First-principles data

Calculations on a (100)-oriented surface of hafnium platinum silicide (HfPtSi$_2$) (Pmn2$_1$) (6.2 Å thick) with PET-OMAD-S (machine-learned potential) yield a surface energy γ of 1.33 J/m^2.

Calculations on the FeB-type titanium monosilicide (100) surface (13.1 Å thick) with revPBE (remark: doubtful: it includes the strain energy of another functional's geometry) yield a surface energy γ of 2.20 J/m^2.

With PBEsol, we obtain for the (100) surface of TiNbGe2Si2 (C2) (6.4 Å film) a surface energy γ of 1.95 J/m^2.

Calculations on a (110)-oriented surface of rubidium selenide (Rb$_2$Se$_3$) (Cmc2$_1$) (18.7 Å thick) with PBEsol yield a surface energy γ of 0.18 J/m^2.

With PET-OMat-S (machine-learned potential), we obtain for the intermetallic NiMn (10$\bar{1}$0) surface (R$\bar{3}$m) (4.9 Å thick) a surface energy γ of 2.32 J/m^2.

Calculations on the intermetallic NiFe (11$\bar{2}$0) surface (P$\bar{6}$m2) (8.6 Å thick) with r²SCAN+rVV10 (remark: doubtful: it includes the strain energy of another functional's geometry) yield a surface energy γ of 2.48 J/m^2.

With PBEsol, we obtain for the As$_2$In$_3$P (11$\bar{2}$0) surface (P3m1) (4.2 Å thick) a surface energy γ of 0.48 J/m^2.

In experiments on Ti (phase not stated), the mean surface energy is 1.69 J/m² (solid-vapor, at the melting point). Calculations on the fcc titanium (111) surface (14.2 Å thick) with revPBE (remark: doubtful: it includes the strain energy of another functional's geometry) yield a surface energy γ of 1.77 J/m^2.

Calculations on the L12 Fe$_3$Ge (111) surface (6.3 Å thick) with r2SCAN (remark: doubtful: it includes the strain energy of another functional's geometry) yield a surface energy γ of 1.79 J/m^2.

In experiments on InP (F-43m), the surface energy is 0.86 J/m² ((110) face, fracture surface energy). Calculations on the rock-salt indium phosphide (001) surface (Fm$\bar{3}$m) (13.6 Å thick) with PET-OMat-S (machine-learned potential) yield a surface energy γ of 0.30 J/m^2.

In the lab, Ag (Fm-3m) shows a mean surface energy of 1.14 J/m². With SCC-DFTB (tight binding), we obtain for the silver (11$\bar{2}$0) surface (R$\bar{3}$m) (5.7 Å thick) a surface energy γ of 1.18 J/m^2.

Calculations on the (010) surface of MgAgN (Pnma) (7.1 Å film) with PET-OMAD-S (machine-learned potential) yield a surface energy γ of 1.17 J/m^2.

Calculations on the CsCl-type RuZr (110) surface (9.1 Å thick) with MACE-MPA-0 (machine-learned potential) yield a surface energy γ of 1.86 J/m^2.

With r2SCAN, we obtain for the (010) surface of Cd3SeTe2 (Imm2) (20.2 Å film) a surface energy γ of 0.26 J/m^2.

Calculations on a (110)-oriented surface of barium copper indium hydride (BaCuInH$_6$) (F$\bar{4}$3m) (8.1 Å thick) with PBE (remark: doubtful: it includes the strain energy of another functional's geometry) yield a surface energy γ of 0.59 J/m^2.

Calculations on the Ge$_2$PbSi (010) surface (Cm) (8.4 Å thick) with PBE yield a surface energy γ of 0.65 J/m^2.

With PET-OMAD-S+D3(BJ) (machine-learned potential), we obtain for the niobium diarsenide (100) surface (C2/m) (16.4 Å thick) a surface energy γ of 2.20 J/m^2.

Calculations on the C40 chromium disilicide (0001) surface (4.2 Å thick) with PBE (remark: doubtful) yield a surface energy γ of 1.94 J/m^2.

With LDA, we obtain for the SSeTeZn$_3$ (010) surface (Cm) (4.1 Å thick) (remark: doubtful: it includes the strain energy of another functional's geometry) a surface energy γ of 0.47 J/m^2.

With PET-OMat-S (machine-learned potential), we obtain for the (010) surface of SnPb2SiCGe3 (Amm2) (16.6 Å film) a surface energy γ of 0.63 J/m^2.

With PBEsol, we obtain for the (100) surface of InAl2P2As (Imm2) (8.0 Å film) a surface energy γ of 0.79 J/m^2.

Calculations on a (11$\bar{2}$0)-oriented surface of gallium aluminum antimonide (Ga$_4$AlSb$_5$) (R3m) (8.7 Å thick) with PET-MAD-S 1.6 (machine-learned potential) yield a surface energy γ of 0.59 J/m^2.

Calculations on the (11-20) surface of Ge3C (P-6m2) (3.6 Å film) with PBE yield a surface energy γ of 0.19 J/m^2.

With PET-OMat-S (machine-learned potential), we obtain for the intermetallic Ca$_2$AgGa (010) surface (Amm2) (6.1 Å thick) a surface energy γ of 0.60 J/m^2.